Simulation summary

## aqueous [Ti(C₄H₅O₆)(OH)₂(H₂O)₂]⁺ ion, distorted octahedral, singlet, ligand bound by 1 alcohol O and 1 alcohol OH, protonated at carboxyl O ×2 and coordinated alcohol O; ligand, in any protonation state: L-tartrate
B3LYP-D4/C-PCM with no outer waters results
bond length from Ti to the ligand's alcohol O: 1.858 Å
bond length from Ti to the ligand's alcohol OH: 2.281 Å
bond length from Ti to hydroxide: 1.809 Å
shortest bond length from Ti to water: 2.122 Å
longest bond length from Ti to water: 2.168 Å